DFT results

formula	system	theory	remark	result
bare Ir(111) surface	Cl atom (bonded to Al, and to Ir of the surface) of intact adsorbed AlMe2Cl, θ = 0.98 nm⁻²	PBEsol ΔSCF on r2SCAN+rVV10 geometries	its lab check passed, but had no case like this; partly dissociated, with a bond stretched by over 18%	Cl 2p3/2 core-electron binding energy (CEBE) from EF on a scale anchored to one measured line 198.53 eV
dehydrated amorphous SiO2 with strained, exposed Si sites and 1.4 free OH/nm²	Cl atom (in Cl4MoO; bonded to Mo; accepting an H bond from O; one of 4 alike) of reacted MoOCl4 (inserted into a surface Si-O bond), θ = 0.69 nm⁻²	HSE06 ΔSCF on r2SCAN+rVV10 geometries	its lab check passed, but had no case like this; one small patch, and a learned potential made the glass; the surface is metastable, as it has a lower form; other products may be lower	chlorine 2p3/2 ionisation energy referred to the adsorbate-free surface's vacuum level after calibration against a single measured line 204.68 eV
p(2×2) asymmetric-dimer reconstruction of clean Si(100)	Cl atom (in ClMoO2; bonded to Mo) of the adsorbed product of the step MoO2Cl2 → MoO2Cl* + Cl*, θ = 0.85 nm⁻²	r2SCAN ΔSCF on r2SCAN+rVV10 geometries	its lab check passed, but had no case like this; the product may have lower forms; less sure, as electrons probably drifted into a level that the hole pulls down	chlorine 2p3/2 ionisation energy referred to the adsorbate-free surface's vacuum level after calibration against a single measured line 203.93 eV
hydroxylated monoclinic ZrO2 (001) facet with 7.5 μ-OH groups per nm²	Cl atom (in ClMoO2; bonded to Mo; accepting an H bond from O) of the adsorbed product of the step O-H* + MoO2Cl2 → O-MoO2Cl* + HCl, θ = 0.93 nm⁻²	HSE06 ΔSCF on r2SCAN+rVV10 geometries	its lab check passed, but had no case like this; the product may have lower forms	chlorine 2p3/2 ionisation energy referred to the adsorbate-free surface's vacuum level after calibration against a single measured line 203.57 eV
bare Mo(110) surface	Cl atom (bonded to 3 Mo of the surface) of the adsorbed product of the step SiCl4 → SiCl3* + Cl*, θ = 0.89 nm⁻²	PBEsol ΔSCF on r2SCAN+rVV10 geometries	its lab check passed, but had no case like this; the product may have lower forms	Cl 2p3/2 core-electron binding energy (CEBE) from EF on a scale anchored to one measured line 199.45 eV
clean CoSi2(111) surface with Si–Co–Si trilayer termination	Cl atom (bonded to S; one of 2 alike) of intact adsorbed SOCl2, θ = 0.91 nm⁻²	PBEsol ΔSCF on r2SCAN+rVV10 geometries	its lab check passed, but had no case like this; at best metastable, as a reacted form is lower	Cl 2p3/2 core-electron binding energy (CEBE) from EF on a scale anchored to one measured line 197.92 eV
NiAl(110) (clean surface)	Cl atom (bonded to Al and Ni of the surface) of reacted PCl3 (split into P (on Al and Ni) and 3 × Cl (on Al and Ni)), θ = 1.08 nm⁻²	RPBE ΔSCF on r2SCAN+rVV10 geometries	its lab check passed, but had no case like this; other products may be lower	Cl 2p3/2 core-electron binding energy (CEBE) from EF on a scale anchored to one measured line 198.50 eV
AlN(10-10) (clean surface)	Cl atom (bonded to Hf, and to Al of the surface; one of 4 alike) of intact adsorbed HfCl4, θ = 1.08 nm⁻²	HSE06 ΔSCF on r2SCAN+rVV10 geometries	its lab check passed, but had no case like this	chlorine 2p3/2 ionisation energy referred to the adsorbate-free surface's vacuum level after calibration against a single measured line 204.46 eV
bare m-HfO2(001) surface	Cl atom (bonded to Hf of the surface; accepting an H bond from O) of reacted HCl (split into Cl (on Hf) and H (on O)), θ = 0.95 nm⁻²	r2SCAN ΔSCF on r2SCAN+rVV10 geometries	its lab check passed, but had no case like this; the surface is metastable, as it has a lower form; other products may be lower	chlorine 2p3/2 ionisation energy referred to the adsorbate-free surface's vacuum level after calibration against a single measured line 204.44 eV
clean (010) face of orthorhombic NiSi (Pnma, shortest axis b)	Cl atom (in Cl3Ti; bonded to Ti, and to Ni of the surface) of reacted TiCl4 (split into Cl3Ti (on Ni and Si) and Cl (on Si)), θ = 0.89 nm⁻²	PBEsol ΔSCF on r2SCAN+rVV10 geometries	its lab check passed, but had no case like this; the thin slab distorts; the surface is metastable, as it has a lower form; other products may be lower	Cl 2p3/2 core-electron binding energy (CEBE) from EF on a scale anchored to one measured line 198.52 eV
TiN(100) (clean surface)	Cl atom (bonded to Ti of the surface) of the adsorbed product of the step SiMe3Cl → SiMe3* + Cl*, θ = 0.86 nm⁻²	r2SCAN ΔSCF on r2SCAN+rVV10 geometries	its lab check passed, but had no case like this; the product may have lower forms	Cl 2p3/2 core-electron binding energy (CEBE) from EF on a scale anchored to one measured line 198.24 eV
hydroxylated α-Al2O3(0001) slab carrying 15.3 bridging OH groups per square nanometer of surface	Cl atom (in Cl3MoO; bonded to Mo; accepting an H bond from O; one of 3 alike) of the adsorbed product of the step O-H* + MoOCl4 → O-MoOCl3* + HCl, θ = 0.73 nm⁻²	HSE06 ΔSCF on r2SCAN+rVV10 geometries	its lab check passed, but had no case like this; the product may have lower forms	chlorine 2p3/2 ionisation energy referred to the adsorbate-free surface's vacuum level after calibration against a single measured line 202.10 eV
beta-Si3N4 (0001) (clean surface)	Cl atom (bonded to B, and to Si of the surface; one of 3 alike) of intact adsorbed BCl3, θ = 0.67 nm⁻²	r2SCAN ΔSCF on r2SCAN+rVV10 geometries	its lab check passed, but had no case like this; the surface is metastable, as it has a lower form; at best metastable, as a reacted form is lower	chlorine 2p3/2 ionisation energy referred to the adsorbate-free surface's vacuum level after calibration against a single measured line 206.71 eV
RuAl(110) (clean surface)	Cl atom (bonded to 2 Ru and Al of the surface; one of 3 alike) of reacted GeCl4 (split into ClGe (on Ru) and 3 × Cl (on Al and Ru)), θ = 1.00 nm⁻²	PBEsol ΔSCF on r2SCAN+rVV10 geometries	its lab check passed, but had no case like this; other products may be lower	Cl 2p3/2 core-electron binding energy (CEBE) from EF on a scale anchored to one measured line 199.01 eV
bare C54-TiSi2(001)	Cl atom (bonded to Ti of the surface; one of 2 alike) of reacted SiH2Cl2 (split into SiH2 (on Si and Ti) and 2 × Cl (on Ti)), coverage 0.64 per nm²	PBEsol ΔSCF on r2SCAN+rVV10 geometries	its lab check passed, but had no case like this; the thin slab distorts; the surface is metastable, as it has a lower form; other products may be lower	Cl 2p3/2 core-electron binding energy (CEBE) from EF on a scale anchored to one measured line 198.06 eV
bare Ru(0001) surface	Cl atom (bonded to Nb, and to 2 Ru of the surface; one of 2 alike) of intact adsorbed NbCl5, θ = 0.99 nm⁻²	r2SCAN ΔSCF on r2SCAN+rVV10 geometries	its lab check passed, but had no case like this	Cl 2p3/2 core-electron binding energy (CEBE) from EF on a scale anchored to one measured line 198.83 eV
bare Cu(111)	Cl atom (bonded to 3 Cu of the surface) of the adsorbed product of the step MoOCl4 → MoOCl3* + Cl*, coverage 1.14 per nm²	RPBE ΔSCF on r2SCAN+rVV10 geometries	its lab check passed, but had no case like this; may be in another magnetic state; the product may have lower forms	Cl 2p3/2 core-electron binding energy (CEBE) from EF on a scale anchored to one measured line 198.27 eV
gaseous trichlorosilane (SiHCl3)	Cl atom (bonded to Si; one of 3 alike), isolated gas-phase molecule	HSE06 ΔSCF on r2SCAN+rVV10 geometries	-	binding energy Eb of the chlorine 2p3/2 level with respect to the vacuum level on a scale anchored to one measured peak 206.60 eV; Cl 2p3/2 binding energy minus that of Cl bonded to H in gaseous HCl -0.79 eV
bare, distorted (100) surface of cubic TaN	Cl atom (bonded to Ta of the surface) of reacted SiHCl3 (split into Cl2HSi (on Ta) and Cl (on Ta)), θ = 0.65 nm⁻²	RPBE ΔSCF on r2SCAN+rVV10 geometries	its lab check passed, but had no case like this; the thin slab distorts; the surface is metastable, as it has a lower form; the slab is probably too thin, so it may be 0.4 eV off; other products may be lower	Cl 2p3/2 core-electron binding energy (CEBE) from EF on a scale anchored to one measured line 198.50 eV
bare Co(0001) surface	Cl atom (in Cl4Mo; bonded to Mo, and to 2 Co of the surface) of reacted MoCl5 (split into Cl4Mo (on Co) and Cl (on Co)), θ = 1.19 nm⁻²	RPBE ΔSCF on r2SCAN+rVV10 geometries	its lab check passed, but had no case like this; other products may be lower	Cl 2p3/2 core-electron binding energy (CEBE) from EF on a scale anchored to one measured line 198.72 eV